DFT results

ωB97M-V/SMD//B3LYP-D4 run on the aqueous cleavage of the Si-Ge bond of Si(OH)-Ge at a corner of a ten-atom cage cut from silicon and capped with H, as on a (111) face, with Si elsewhere (a cluster model of SiGe) by water, 3 further explicit waters, in pure water, direct path with no adduct (remark: this method missed its lab check; ωB97M-V's barriers for Ge and SiGe are far above those from measured etch rates) finished: gas-phase electronic part of the Gibbs energy barrier at 25 °C = 72.8 kJ/mol, continuum solvation part of the Gibbs energy barrier at 25 °C = -35.4 kJ/mol, zero-point part of the Gibbs energy barrier at 25 °C = -8.5 kJ/mol, thermal enthalpy part of the Gibbs energy barrier at 25 °C = -0.2 kJ/mol, entropic (-TΔS) part of the Gibbs energy barrier at 25 °C = 46.4 kJ/mol
DFT-PBEsol run on sphalerite-structure AlN:(Mg,Sn) with 16.7 at.% Mg and 16.7 at.% Sn relative to all cations, stress-free, one quasi-random Al32Mg8Sn8N48 cell (remark: not checked against measurements) finished: energy relative to the wurtzite phase = 14.5 meV per formula unit
LAK on r²SCAN geometries run on amorphous multicomponent oxide with In, Ga and Zn cations in a mole ratio of 3:1:1, O atom (bonded to 1 In and 2 Ga; 2.80 Å from the defect) at interstitial H (charge +1; as a hydroxyl; nearest metals In at 2.5 Å, Ga at 2.6 Å, In at 2.7 Å, In at 2.7 Å and In at 2.7 Å) (remark: such values missed their lab check; a learned potential made the glass) finished: quadrupole coupling C_Q of ¹⁷O = 4.76 MHz
HSE06 on r²SCAN+rVV10 geometries run on polar orthorhombic (Pca21) HfO2 with Tb on 12.5% of the cation sites and compensating vacancies on 3.12% of the O sites, stress-free, one quasi-random Hf28Tb4O62 cell, uniform polarization reversal through the tetragonal structure (remark: not checked against measurements) finished: switching barrier = 39.8 meV per formula unit
r²SCAN+rVV10 run on MgZnSe2 (P-4m2), interstitial Si, an ordered alloy (remark: the spin is unsure; a lower state may be missing) finished: unpaired electrons (charge +2) = 0.0, unpaired electrons (charge +1) = 1, unpaired electrons (charge 0) = 0.0, unpaired electrons (charge -2) = 0.0, local moment on the Si atom (charge +1, in its PAW sphere) = 0.16 μB
HSE06 ΔSCF run on orthorhombic Hf₀.₅Zr₀.₅O₂(100) slab supported on non-crystalline SiO₂, Zr atom (bonded to 6 O at 1.97 to 2.23 Å; 2.4 Å from the defect's centre; 3.8 Å into the orthorhombic Hf0.5Zr0.5O2 from the interface) at an O vacancy (charge +2; 5.9 Å into the orthorhombic Hf0.5Zr0.5O2 from the interface) in a stack (remark: atoms' shifts narrowly missed their lab check; one small model of the interface; the alloy is an ordered stand-in) finished: core-level Zr 3d binding-energy shift (relative to the mean line inside the orthorhombic Hf0.5Zr0.5O2 without the defect) = 0.31 eV
RPBE//rev-vdW-DF2 run on step CH₃CH₂OH* → CH₂CH₂OH* + H* on hfac-precovered Rh(111) (1.3 hfac/nm²), 1.57 nm² cell, hfac: hexafluoroacetylacetonate (remark: not checked against measurements) finished: reaction energy (each species adsorbed separately) = 0.30 eV
HSE06 on r²SCAN geometries run on amorphous In-Ga-O with In:Ga = 2:1, In atom (bonded to 5 O and 1 H; to 5 O without the defect; 2.08 Å from the defect) at an O vacancy holding one H (charge +1; as H on metal; the missing O was bonded to 2 In and 1 Ga; nearest metals Ga at 1.9 Å, In at 2.1 Å, In at 2.7 Å, In at 3.3 Å and In at 3.5 Å) (remark: such values missed their lab check, which had only other elements; a learned potential made the glass; the sign means little, as η is near 1) finished: quadrupole coupling C_Q of ¹¹⁵In = 313 MHz
PBE0-D3(BJ)/SMD//B3LYP-D4 run on the aqueous cleavage of the Ge-Ge bond of Ge(OH)F2-GeH3 (a cluster model of germanium) by OH⁻, 3 further explicit waters, etchant at 1 mol/L, associative path (remark: this method missed its lab check) finished: Gibbs energy of the reactant complex relative to the separated reactants (25 °C) = -5.1 kJ/mol, Gibbs energy of the first transition state relative to the separated reactants (Ge-O forms and 2 H transfers, 25 °C) = 21.7 kJ/mol, Gibbs energy of the first intermediate relative to the separated reactants (adduct, 25 °C) = -39.9 kJ/mol, Gibbs energy of the second transition state relative to the separated reactants (Ge-Ge breaks, 25 °C) = 80.8 kJ/mol, Gibbs energy of the second intermediate relative to the separated reactants (with the bond broken and a new group on the center, 25 °C) = 70.3 kJ/mol, Gibbs energy of the third transition state relative to the separated reactants (H transfer, 25 °C) = 73.8 kJ/mol
DFT-r2SCAN run on amorphous In-Ga-Zn oxide (In:Ga:Zn = 5:1:3), O atom (bonded to 2 In and 1 Zn; 2.82 Å from the defect) at an O vacancy (charge +2; the missing O was bonded to 2 In and 2 Zn; nearest metals Zn at 2.4 Å, In at 2.6 Å, Zn at 2.6 Å, In at 2.7 Å and In at 3.3 Å) (remark: such values missed their lab check; a learned potential made the glass; includes a lasting rearrangement of the glass) finished: quadrupole coupling C_Q of ¹⁷O = 6.05 MHz, field-gradient asymmetry η = 0.32
harmonic transition-state theory on r²SCAN+rVV10//rev-vdW-DF2 run on H₂* dissociation to 2 H* on Cp/Ir(211) at 2.2 Cp/nm², 1.82 nm² cell (remark: the same calculation in rev-vdW-DF2 missed its lab check on clean surfaces' barriers; it may split as it lands; the saddle is mainly another motion than the bond's breaking) finished: log10 of the forward rate constant in s⁻¹ (200 °C) = 11.5, log10 of the forward rate constant in s⁻¹ (300 °C) = 11.6, log10 of the forward rate constant in s⁻¹ (400 °C) = 11.6
DFT-HSE06 run on MgZn7Se8 (F-43m), Nb on Zn's site, an ordered alloy, on the 4b site with 4 Se neighbours at a mean 2.47 Å, with the pure elements as reservoirs (remark: a hybrid suits this metal reservoir poorly; not checked against measurements) finished: formation energy with Fermi level in mid gap = 1.42 eV, most stable charge with Fermi level in mid gap = 1 e, formation energy with Fermi level at valence band top (charge +3) = -0.31 eV, formation energy with Fermi level at valence band top (charge +2) = -0.29 eV, formation energy with Fermi level at valence band top (charge +1) = 0.17 eV, formation energy with Fermi level at valence band top (charge 0) = 2.37 eV